First-principles data

| Crystal | Symmetry | Case | Theory | Remark | Result |
|---|---|---|---|---|---|
| ZnC4O4·2H2O | C2/c | electrons | HSE06 + spin-orbit coupling | The electrons are so heavy that they may hop rather than move in bands, which the calculation assumes | thermoelectric power at 300 K and a carrier density of 1e+18 cm⁻³ -786 μV K⁻¹; thermoelectric power at 300 K and a carrier density of 1e+19 cm⁻³ -588 μV K⁻¹; thermoelectric power at 300 K and a carrier density of 1e+20 cm⁻³ -390 μV K⁻¹; thermoelectric power at 300 K and a carrier density of 1e+21 cm⁻³ -192 μV K⁻¹ |
| tetragonal AgBO₂ (silver metaborate) | I4̄2d | - | DFT-r2SCAN | signs depend on the cell's orientation | piezoelectric strain constant d14 -1.3 pC/N; piezoelectric strain constant d36 1.8 pC/N |
| tetragonal Ni₅Pt₃ | P4/mmm | - | DFT-PBEsol | - | current-weighted electron mean free path at 300 K 29 nm; net majority-spin polarisation of the electric current 73 % |
| tetragonal CdIn₂SnAs₄ | I4̄2m | free carriers (electrons) | r²SCAN + spin-orbit coupling | The undoped crystal's own electrons and holes change the coefficient by 10 μV/K or more up to 10¹⁸ per cm³ at 600 K and up to 10¹⁸ at 900 K, and the second set's often at heavier doping and lower temperature too. Those values hang on the gap, and on giving electrons and holes the same relaxation time. r2SCAN usually makes a gap too narrow. HSE06 gives these bands a gap of 0.30 eV | (S²σ/τ)_max at T = 300 K 0.43 ×10¹⁰ W/(m K² s); (S²σ/τ)_max at T = 600 K 1.5 ×10¹⁰ W/(m K² s); (S²σ/τ)_max at T = 900 K 3.1 ×10¹⁰ W/(m K² s) |
| tetragonal scheelite BiVO4 | I41/a | - | DFT-r2SCAN | - | specific isochoric heat capacity c_v at T = 298 K 0.356 J g⁻¹ K⁻¹ |
| orthorhombic Ba(OH)₂·H₂O | Pmc2₁ | - | r²SCAN+rVV10 | - | mean on-site force constant Φ_ii of Ba 111 N/m; mean on-site force constant Φ_ii of O 371 N/m; mean on-site force constant Φ_ii of H 247 N/m |
| tetragonal Pb₃SnTe₄ | P4/mmm | - | r²SCAN + spin-orbit coupling | The undoped crystal's own electrons and holes change the coefficient by 10 μV/K or more up to 10¹⁹ per cm³ at 300 K, up to 10¹⁹ at 600 K and up to 10²⁰ at 900 K, and the second set's often at heavier doping and lower temperature too. Those values, of which some even have their sign reversed, hang on the gap, and on giving electrons and holes the same relaxation time. r2SCAN usually makes a gap too narrow. HSE06 gives these bands a gap of 0.06 eV | intrinsic carrier conc. (T = 300 K) 2e+18 per cm³; intrinsic carrier conc. (T = 600 K) 8.9e+18 per cm³; intrinsic carrier conc. (T = 900 K) 2.5e+19 per cm³ |
| spinel CdSc₂S₄ | - | evaluated at temperature T = 600 K | DFT-r2SCAN | - | phonon frequency at 50% of cumulative κ_lat (grain size 100 nm) 55 1/cm; phonon frequency at 90% of cumulative κ_lat (grain size 100 nm) 170 1/cm |
| monoclinic ordered BeSiAs₀.₅P₁.₅ | C2 | evaluated at temperature T = 300 K | DFT-r2SCAN | - | phonon thermal conductivity in the a direction inside one 100 nm grain 20 W/(m K); lattice thermal conductivity along the b axis within a single 100 nm grain 21 W/(m K); c-axis lattice thermal conductivity of a single 100 nm grain 22 W/(m K) |
| zircon-type praseodymium orthovanadate | - | evaluated at temperature T = 600 K | DFT-r2SCAN | - | phonon thermal conductivity (κ_ph) 4.6 W/(m K); lattice thermal conductivity κ_l in the absence of isotopic disorder 4.6 W/(m K); polycrystalline lattice thermal conductivity (100 nm grain size) 3.6 W/(m K); lattice contribution to the thermal diffusivity 1.8 mm²/s; volumetric heat capacity at constant volume 2.54 MJ/(m³ K); anharmonic phonon linewidth as a percentage of phonon frequency (weighted by heat capacity) 4.1 |
| hexagonal NbMnSi | P6̄2m | - | DFT-r2SCAN | - | α_V/3 at 1000 K 8.9 ×10⁻⁶ K⁻¹; α_V/3 at 1300 K 9.0 ×10⁻⁶ K⁻¹ |
| half-Heusler YAuSn | F-43m | at 600 K | DFT-r2SCAN | - | phonon frequency below which 50% of the heat is carried 37 1/cm; phonon frequency below which 90% of the heat is carried 110 1/cm |